First-principles data

Ba4SbBr5 [C2/m]
functional: HSE06
lattice constant a: 19.89 angstrom
b: 4.993 angstrom
cell parameter along the c axis: 8.551 angstrom
volumetric mass density: 4.329 g cm⁻³
average nearest-neighbor distance ⟨d_NN⟩: 3.279 angstrom
β (conventional cell): 104.8 deg

YTaAl [P4/nmm], neutral Al vacancy, 24-atom cell, from the pure elements
functional: r2SCAN
formation energy E_f: 2.63 eV